DFT results

compound; symmetry; case; method; DOS within ~0.4 eV of EF [states/eV per atom]
SnV₃; P4/mmm; neutral vanadium on the Sn site, supercell size: 32 atoms; HSE06; 0.622
La4Pt; I4/m; neutral O interstitial, 25-atom cell; r2SCAN+D3(BJ)-ATM; 1.133